r²SCAN+rVV10 gives a rutile TiO$_2$ supercell (16 formula units) containing 1 oxygen vacancy and 2 Al substituting for Ti (lowest arrangement found, (110) film at -1% biaxial strain, space group Fmm2, the ideal rutile cell's axes a ≤ b) (remark: not checked against measurements; the rutile cell can't hold a distortion that may lower it; functionals disagree on how polar it is; for one orientation of the dopants; undoped rutile TiO2 comes out much too soft; includes local shifts around the defects) an average polar displacement of Ti along a of 0.023 Å, an average polar shift of Ti in the b direction of 0.023 Å and a c component of the average Ti polar displacement of 0.000 Å. DFT-LDA gives anatase TiO2 with 2 V for Ti and 2 N for O in 8 formula units (lowest arrangement found, stress-free, space group P21, the ideal anatase cell's axes a ≤ b) (remark: not checked against measurements; includes local shifts around the defects) an average polar displacement of Ti along a of 0.019 Å, an average polar shift of Ti in the b direction of 0.019 Å and a c component of the average Ti polar displacement of 0.000 Å.